Formula & Space group & Case & Theory & Remark & Result & lab value \\
\hline
Bi1 Cl1 Te1 & P6₃mc, #186 & biaxially strained by -1% in the (0001) plane & PBE+D3(BJ) & without LO-TO splitting & highest zone-center phonon 197 cm-1 & - \\
zinc blende AlP & - & - & LDA & - & theoretical smallest direct gap 3.197 eV & smallest direct gap 3.62 eV (zincblende, 300 K, excitonic gap, photoluminescence) \\
Na1 Nb1 O2 & R3̄m, #166 & - & optB88-vdW & doubtful: it includes the strain energy of another functional's geometry & energy relative to the P3m1 structure -376.2 meV/atom & - \\
ordered Zr₀.₅Ti₀.₅Se₂ & R3̄m, #166 & - & PBEsol & - & theoretical band gap 0.00 eV & - \\
ordered Hf₀.₅Zr₀.₅O₂ & Pc, #7 & biaxially strained by +2% in the (010) plane & PBE & - & theoretical band gap 3.77 eV & - \\
ordered GaSe₀.₅S₀.₅ & - & sheet & PBE & - & mean distance to the nearest neighbour 2.428 Å; height between the outermost atoms 4.730 Å; lattice constant a 3.720 Å; mean distance from the Ga site to its 4 nearest neighbours 2.439 Å & - \\
Au1 O2 & Fmmm, #69 & - & r2SCAN+rVV10 & - & density of states within about 0.2 eV of the Fermi level 0.755 states/eV per atom; mean Fermi velocity 2.533 10⁵ m/s & - \\
Re1 S1 Se1 & P6̄m2, #187 & - & r2SCAN+rVV10 & - & formation energy -0.26 eV/atom & - \\